Simulation summary

As-doped Si3Ge (P-4m2, 1.04% of Si sites substituted, 3.8×10²⁰ cm⁻³), ordered-alloy crystal, periodically repeated neutral dopant, C2v site next to 2 Si and 2 Ge, fixed undoped r2SCAN cell, no spin–orbit coupling / HSE06 on r2SCAN geometries (remark: not checked against measurements; another form is close in energy, and other methods may prefer it) / energy of the conduction-band valley on the Γ→Z line at 0.33 of its length relative to the CB minimum, undoped host: 0.180 eV / doping-induced change in the energy of the electron valley at 0.33 along the Γ→Z line above the conduction band edge: -0.012 eV
Te-doped Si3Ge (P-4m2, 3.12% of Ge sites substituted, 3.8×10²⁰ cm⁻³), non-SOC calculation, ordered alloy host at its undoped r2SCAN lattice constants, periodic neutral impurity array / DFT (r2SCAN) (remark: not checked against measurements) / energy of the conduction-band valley on the Γ→Z line at 0.33 of its length relative to the CB minimum, undoped host: 0.189 eV / doping-induced change in the energy of the electron valley at 0.33 along the Γ→Z line above the conduction band edge: 0.142 eV